Computed values

reaction Ru(EtCp)(dmpd)* + O* → Ru(EtCp)* + CH3C(CH2)CHC(CH2)(CH3)O* on Ru(10-15), dmpd: 2,4-dimethylpentadienyl; rev-vdW-DF2 (remark: the saddle is only one stage's, and another may be higher; a lower path, on which other bonds change too, may exist; the barrier may be far too high, as the path may not begin at the reactant's lowest pose; DFT didn't follow the whole path); Ru-C distance in the transition state (breaking bond): 2.22 Å; C-O distance in the transition state (forming bond): 1.76 Å; magnitude of the transition state's imaginary frequency (rigid slab): 392 cm-1; net Bader charge on the adsorbate in the transition state: -0.97 e; zero-point correction to the forward barrier: -0.07 eV